When Ni substituting for Zn (Ni_Zn) in Al5Zn2Ta in C2/m, no. 12 (12.5% Ni) is calculated with HSE06, the N(E) within ~0.4 eV of EF is 0.308 states/eV per atom.

When GaPd2LaMg in I-4m2, no. 119 is calculated with r2SCAN+SOC, the N(E) within ~0.4 eV of EF is 0.555 states/eV per atom.